DFT results

Formula & Symmetry & Case & Method & Remark & Result \\
\hline
defect-pyrochlore-structured SrHfO3 & - & stress σ = 0 & HSE06 on r2SCAN+rVV10 geometries & not checked against measurements; the defect-pyrochlore cell's phonons weren't tested & energy relative to the perovskite phase 1564.7 meV per formula unit \\
Na and Sc co-doped wurtzite ZnO (4.17% and 4.17% of cation sites, respectively) & - & σ = 0, Zn44Na2Sc2O48 SQS (one configuration), lowest path found for P reversal of 48 f.u., no constraint on the path & r2SCAN+rVV10 & not checked against measurements & switching barrier 61.1 meV per formula unit \\
Σ59 (7-13)[11-2] symmetric tilt grain boundary in fcc Al & - & - & PBEsol + Landauer transport & the same calculation in r2SCAN missed its lab check & specific resistance 0.315 fΩ m²; mean electron reflection probability 32.1 %; Landauer conductance per area 1.021 ×10¹⁵ S/m² \\
H2SO4-mediated Si–N bond cleavage in the SiF3-NHSiH3 cluster model of SiN_x in water & - & 3 extra explicit H2O, [preassociated etchant] = 1 M, associative mechanism & r2SCAN-D4/SMD//B3LYP-D4 & this method missed its lab check; no saddle was found, so a constrained structure stands in for it & Gibbs energy of the third transition state relative to the separated reactants (Si-N breaks, 25 °C) 21.9 kJ/mol \\
atomic B on B-precovered Mo(321) (23.4 B/nm²) & - & A = 1.11 nm² & RPBE//rev-vdW-DF2 & the same calculation in rev-vdW-DF2 missed its lab check on clean surfaces; the layer has a lower arrangement that the search missed & formation energy (against BH3(g) and H2(g)) -0.63 eV; change in adsorption energy from the clean surface (positive if weaker) 0.48 eV \\
a-SiO2 functionalized with OH at 4.1 groups/nm² & - & surface Si atom (bonded to 3 O, and to C of the adsorbate; 1.2 Å below the adsorbate-free surface's top heavy atom) beside reacted C2H4 (inserted into a surface Si-O bond), adsorbate coverage of 0.69 per nm² & PBEsol ΔSCF on r2SCAN+rVV10 geometries & its lab check passed, but had no case like this; one small patch, and a learned potential made the glass; the surface is metastable, as it has a lower form; other products may be lower & core-level Si 2p3/2 binding energy (from the vacuum level of the adsorbate-free surface, calibrated to one measured line) 108.13 eV; core-level Si 2p3/2 binding-energy shift (relative to the substrate's own line) -0.46 eV \\
amorphous Al2O3 with 7.2 OH per 100 Å² of surface & - & reaction InMe3 → InC2H6* + CH3* (InMe3 = trimethylindium), supercell area of 1.11 nm² & HSE06-D3(BJ)//r2SCAN+rVV10 & r2SCAN+rVV10 missed its lab check on barriers; includes a surface proton's move; one patch of a glass that a learned potential made; the slab has a lower form & activation barrier (from the adsorbed state) 0.44 eV \\
clean ruthenium (0001) surface & - & reaction RuO4 → RuO3* + O* at a full inhibitor layer of benzotriazole (bound by benzotriazole → C6H5N3*; 1.9 per nm²), less one molecule per cell,, supercell area of 1.57 nm² & rev-vdW-DF2//r2SCAN+rVV10 & not checked against measurements; from a constrained structure, not a true saddle & transition-state energy (relative to the separated reactants) -4.48 eV; shift of the transition-state energy by the inhibitor (inhibited less uninhibited surface, each at its best site) 0.06 eV \\
GaInZnO4 & R3m & Nb atom occupying a Zn lattice site (Nb_Zn), ordered model, q = +3, n_def = 1×10²⁰ cm⁻³, without phonon-carrier scattering & HSE06 (partly with r2SCAN force constants) + T-matrix and Boltzmann transport & the same calculation in r2SCAN missed its lab check on dopants that give free carriers; the defect's scattering is probably a little low; the real, disordered material conducts heat much less well & mean phonon-defect scattering rate from the force-constant change alone (0.5 THz) 0.11 ns⁻¹; mean phonon-defect scattering rate from the force-constant change alone (1 THz) 2.1 ns⁻¹; mean phonon-defect scattering rate from the force-constant change alone (1.5 THz) 19 ns⁻¹; mean phonon-defect scattering rate from the force-constant change alone (2 THz) 190 ns⁻¹; mean phonon-defect scattering rate from the force-constant change alone (3 THz) 80 ns⁻¹; mean phonon-defect scattering rate from the force-constant change alone (4 THz) 86 ns⁻¹ \\
Pt & Fm-3m & free-standing 1.01 nm diameter [100] nanowire, 21 atoms per repeat & r2SCAN on rescaled PBEsol geometries & this method missed its lab check on elements' work functions & work function 5.29 eV \\
D022 TaNi3 & I4/mmm & - & RPBE + Boltzmann transport & the same calculation in r2SCAN missed its lab check & electron mean free path at 295 K, as ρλ over the phonon-limited resistivity (along a) 13.7 nm; electron mean free path at 295 K, as ρλ over the phonon-limited resistivity (along c) 12.0 nm; current-weighted electron mean free path at 295 K (along a) 14.2 nm; current-weighted electron mean free path at 295 K (along c) 13.3 nm \\
amorphous In-Zn-O with In:Zn = 1:1 & - & O atom (bonded to 3 In; 3.80 Å from the defect) at an O vacancy holding two H (charge 0; as two H on metals; the missing O was bonded to 4 In; nearest metals In at 2.1 Å, In at 2.2 Å, In at 2.2 Å, In at 2.3 Å and Zn at 3.5 Å) & HSE06 on r2SCAN geometries & such values missed their lab check; a learned potential made the glass & quadrupole coupling C_Q of ¹⁷O 4.64 MHz \\
a rearranged form of hydroxylated hexagonal La2O3(0001), with OH, after adsorbing 3.3 HF per nm² & - & 1.20 nm² cell & HSE06//r2SCAN+rVV10 & a rebuilt layer, which a real surface needn't reach & shift of the vacuum level from the unmodified surface (against the potential deep in the slab) 0.38 eV \\
reaction Zr(CH3NCH2)* → Zr* + CH3NCH2* on Si-terminated ZrSi2(021) (axes c < a < b) & - & - & rev-vdW-DF2 & this method puts whole depositions too far uphill & reaction energy (each species adsorbed separately) 0.13 eV \\
CH2 on amorphous HfO2 with 6.7 OH/nm² & - & coverage 0.84 per nm², reacted: CH3 (with H from the surface, on O) & ωB97M-V//r2SCAN+rVV10 & not checked against measurements; one small patch, and a learned potential made the glass; other products may be lower & reactive adsorption energy from the gas (negative if exothermic) -4.08 eV \\
gaseous ZrH2F2⁻ & - & doublet, anion of: difluorodihydridozirconium & ωB97X-D3(BJ) & - & Hirshfeld charge on the Zr atom 0.25 e; Hirshfeld charge on each H atom -0.27 e; Hirshfeld charge on each F atom -0.36 e; Hirshfeld spin population on the Zr atom 0.91; Hirshfeld spin population on each H atom 0.03; Hirshfeld spin population on each F atom 0.02 \\
I-elimination step cyclo[CH(SiI)CHCHCHCH]* → cyclo[CH(Si)CHCHCHCH]* + I* on a NiSi(111) slab with Ni/Si termination & - & - & rev-vdW-DF2 & not checked against measurements & reaction energy (each species adsorbed separately) -0.63 eV \\
otherwise clean (10-10) surface of β-Si3N4 at an adsorbed HF coverage of 2.3 nm⁻² & - & reaction HF(g) → HF(surface, split or whole), cell area 1.32 nm² & r2SCAN+rVV10 & not checked against measurements; a rebuilt layer, which a real surface needn't reach & mean reaction energy (from zero up to this coverage) -4.93 eV; mean reaction energy (from 1.5 per nm² up to this coverage) -5.01 eV \\
Nb + Te system (two neutral atoms in free space) & - & lowest state found, impact parameter b = 0, vs. Ecm & scalar-relativistic ωB97M-V & not checked against measurements & distance of closest approach (at 1 eV) 1.974 Å; distance of closest approach (at 3 eV) 1.905 Å; distance of closest approach (at 10 eV) 1.752 Å; distance of closest approach (at 30 eV) 1.535 Å; distance of closest approach (at 100 eV) 1.236 Å; distance of closest approach (at 300 eV) 0.959 Å \\
gas-phase dissociative electron attachment e⁻ + AlH(OMe)2 → AlH(OMe) + OCH3⁻ & - & - & B2GP-PLYP-D3(BJ)//ωB97X-D3(BJ) & not checked against measurements & thermochemical threshold energy at 0 K 3.44 eV \\
amorphous In-Zn-O with In:Zn = 2:1 & - & In atom (neighbours O at 2.04, 2.12, 2.18, 2.25, 2.26 and 2.60 Å; nearest metal In at 3.14 Å; 5.74 Å from the defect) at an O vacancy (charge +1; the missing O was bonded to 1 In and 3 Zn; nearest metals Zn at 1.9 Å, Zn at 2.4 Å, In at 2.4 Å, Zn at 2.5 Å and In at 3.3 Å) & DFT (r2SCAN) & not checked against measurements; a learned potential made the glass; this method's Ga and In couplings were 30 to 70% too small in two measured radicals; the isotropic part lacks core polarization; this form is never the stable one in HSE06 & isotropic ¹¹⁵In hyperfine coupling 56.5 MHz; principal ¹¹⁵In hyperfine value (smallest in size) 54.4 MHz; principal ¹¹⁵In hyperfine value (middle in size) 54.7 MHz; principal ¹¹⁵In hyperfine value (largest in size) 60.4 MHz \\
B-Ta2O5 & C2/c & Si atom occupying an O lattice site (Si_O), at the 4e position coordinated by 2 Ta atoms, mean bond length 1.91 Å, optimal growth conditions for incorporation, with Si and O chemical potentials of -0.85 and -4.1 eV referenced to the pure elements & r2SCAN with HSE06 band edges & an unsure finite-size correction; not checked against measurements & formation energy with Fermi level at valence band top (charge +5) -14.90 eV \\
gas-phase dissociative electron attachment e⁻ + SeEtCl → SeCl⁻ + C2H5 & - & - & CCSD(T)//ωB97X-D3(BJ) & not checked against measurements & thermochemical threshold energy at 0 K 0.17 eV \\
amorphous phase of In-Ga-Zn-O with 1:2:1 cation stoichiometry & - & O atom (bonded to 1 In, 1 Ga and 2 Zn at 1.89 to 2.20 Å), pristine, quenched model 1 & HSE06 on r2SCAN geometries & such values missed their lab check; a learned potential made the glass & quadrupole coupling C_Q of ¹⁷O -2.81 MHz \\